First-principles data

We ran PBEsol on HSE06 geometries on a complex of a zirconium substitutional on aluminum and a gallium substitutional on aluminum in sapphire (aluminum oxide) (charge 0, spin 1/2, about C1 symmetry, nucleus: O with 3 Al at 1.80 to 1.96 Å and 1 Zr at 2.07 Å, 2.07 Å from the atom with the most spin) (remark: this charge is never the stable one) and found that its isotropic ¹⁷O hyperfine coupling a is 1.69 MHz, its axial ¹⁷O hyperfine coupling b (A∥ = a + 2b) is -6.39 MHz, its quadrupole coupling eQVzz/h of ¹⁷O is 2.21 MHz and its net spin on the atom (in its Voronoi cell) is 0.070 electrons.
When La on Hf's site next to P on Si's site in HfSiO4 (I41/amd) (charge -1, spin 1/2, about C1 symmetry, nucleus: O with 1 P at 1.61 Å and 2 Hf at 2.18 to 2.30 Å, 1.61 Å from the atom with the most spin) is calculated with DD-PBE0 on HSE06 geometries (remark: this charge is never the stable one), the isotropic ¹⁷O hyperfine coupling a is -35.8 MHz, the axial ¹⁷O hyperfine coupling b (A∥ = a + 2b) is -6.77 MHz, the quadrupole coupling eQVzz/h of ¹⁷O is -5.80 MHz and the net spin on the atom (in its Voronoi cell) is 0.044 electrons.
We ran HSE06 on Nb on Hf's site next to interstitial O in monoclinic HfO2 (P21/c) (charge 0, spin 1/2, about C1 symmetry, nucleus: O with 2 O at 2.03 to 2.28 Å and 3 Hf at 2.11 to 2.35 Å, part of the defect and with the most spin) (remark: this charge is never the stable one) and found that its isotropic ¹⁷O hyperfine coupling a is -57.8 MHz, its axial ¹⁷O hyperfine coupling b (A∥ = a + 2b) is -96.3 MHz, its quadrupole coupling eQVzz/h of ¹⁷O is -8.60 MHz, its field-gradient asymmetry η is 0.24, its net spin on the atom (in its Voronoi cell) is 0.592 electrons and its net s spin on the atom (in its PAW sphere) is 0.011 electrons.
When a complex of hydrogen at an interstitial site and an aluminum substitutional on titanium in rutile (titania) (charge +1, spin 1/2, about C1 symmetry, nucleus: O with 3 Ti at 1.95 to 2.00 Å, 2.77 Å from the atom with the most spin) is calculated with PBEsol on HSE06 geometries, the isotropic ¹⁷O hyperfine coupling a is -3.66 MHz, the axial ¹⁷O hyperfine coupling b (A∥ = a + 2b) is -5.16 MHz, the quadrupole coupling eQVzz/h of ¹⁷O is 1.05 MHz and the net spin on the atom (in its Voronoi cell) is 0.032 electrons.
We ran r²SCAN on HSE06 geometries on a complex of a titanium substitutional on zirconium and a scandium substitutional on zirconium in monoclinic zirconium dioxide (charge 0, spin 1/2, about C1 symmetry, nucleus: O with 2 Zr at 2.05 to 2.07 Å and 1 Sc at 2.12 Å, 2.69 Å from the atom with the most spin) (remark: a lower, rearranged state exists; in a test radical the isotropic part was over 25% off the all-electron value) and found that its isotropic ¹⁷O hyperfine coupling a is -13.2 MHz and its axial ¹⁷O hyperfine coupling b (A∥ = a + 2b) is -13.2 MHz.
We ran PBEsol on HSE06 geometries on a complex of an oxygen substitutional on nitrogen and an oxygen substitutional on nitrogen in h-boron nitride (P6₃/mmc, hexagonal) (at the measured lattice, charge -1, spin 1/2, about C1 symmetry, nucleus: O with 2 B at 1.40 to 1.41 Å, part of the defect, 1.41 Å from the atom with the most spin) and found that its isotropic ¹⁷O hyperfine coupling a is -7.74 MHz, its axial ¹⁷O hyperfine coupling b (A∥ = a + 2b) is -13.4 MHz, its quadrupole coupling eQVzz/h of ¹⁷O is 5.81 MHz and its net spin on the atom (in its Voronoi cell) is 0.075 electrons.
When Cu on Zn's site next to N on O's site in wurtzite ZnO (P63mc) (charge +3, spin 1/2, about Cs symmetry, nucleus: O with 1 N at 1.25 Å, 1.25 Å from the atom with the most spin) is calculated with HSE06 (remark: may be spin-contaminated), the isotropic ¹⁷O hyperfine coupling a is -45.1 MHz, the axial ¹⁷O hyperfine coupling b (A∥ = a + 2b) is 43.8 MHz, the quadrupole coupling eQVzz/h of ¹⁷O is -7.48 MHz, the field-gradient asymmetry η is 0.26, the net spin on the atom (in its Voronoi cell) is 0.458 electrons and the net s spin on the atom (in its PAW sphere) is 0.008 electrons.
When a complex of hydrogen at an interstitial site and a boron substitutional on magnesium in magnesia (charge +1, spin 1/2, about Cs symmetry, nucleus: O with 5 Mg at 1.99 to 2.07 Å, 2.79 Å from the atom with the most spin, mean of 2 alike) is calculated with r²SCAN on HSE06 geometries (remark: this charge is never the stable one; in a test radical the isotropic part was over 25% off the all-electron value), the isotropic ¹⁷O hyperfine coupling a is -21.3 MHz and the axial ¹⁷O hyperfine coupling b (A∥ = a + 2b) is -4.66 MHz.
We ran PBEsol on HSE06 geometries on Cd on Ge's site in rutile GeO2 (P42/mnm) (charge -1, spin 1/2, about D2h symmetry, nucleus: O with 2 Ge at 1.79 Å and 1 Cd at 2.11 Å, 2.11 Å from the atom with the most spin, mean of 2 alike) and found that its isotropic ¹⁷O hyperfine coupling a is 4.46 MHz, its axial ¹⁷O hyperfine coupling b (A∥ = a + 2b) is 0.02 MHz and its net spin on the atom (in its Voronoi cell) is -0.003 electrons.
We ran HSE06 on an iron substitutional on yttrium in cubic yttria (Ia3̄, cubic) (charge +2, spin 3/2, on the Y site with 6 O at a mean 2.28 Å, about S6 symmetry, nucleus: O with 1 Fe at 1.94 Å and 3 Y at 2.39 to 2.42 Å, 1.94 Å from the atom with the most spin, mean of 6 alike) and found that its isotropic ¹⁷O hyperfine coupling a is -4.66 MHz, its axial ¹⁷O hyperfine coupling b (A∥ = a + 2b) is 7.04 MHz, its quadrupole coupling eQVzz/h of ¹⁷O is -7.41 MHz, its field-gradient asymmetry η is 0.12, its net spin on the atom (in its Voronoi cell) is -0.050 electrons and its net s spin on the atom (in its PAW sphere) is 0.001 electrons.
When a complex of sodium at an interstitial site and a magnesium substitutional on silicon in α-quartz silicon dioxide (P3₂21, trigonal) (charge 0, spin 1/2, about C1 symmetry, nucleus: O with 1 Si at 1.64 Å, 1 Mg at 1.97 Å and 1 Na at 2.46 Å, with the most spin) is calculated with HSE06, the isotropic ¹⁷O hyperfine coupling a is -57.3 MHz, the axial ¹⁷O hyperfine coupling b (A∥ = a + 2b) is -83.4 MHz, the quadrupole coupling eQVzz/h of ¹⁷O is -8.01 MHz, the field-gradient asymmetry η is 0.67, the net spin on the atom (in its Voronoi cell) is 0.523 electrons and the net s spin on the atom (in its PAW sphere) is 0.011 electrons.
When Sn on Ga's site next to Zn on Ga's site in InGaZnO4 (P2/m) (Ga and Zn ordered in rows, charge +1, spin 1/2, about C1 symmetry, nucleus: O with 2 Ga at 1.90 to 2.15 Å and 2 Zn at 1.97 to 2.02 Å, 2.65 Å from the atom with the most spin) is calculated with r²SCAN on HSE06 geometries (remark: in a test radical the isotropic part was over 25% off the all-electron value), the isotropic ¹⁷O hyperfine coupling a is -7.70 MHz and the axial ¹⁷O hyperfine coupling b (A∥ = a + 2b) is -8.79 MHz.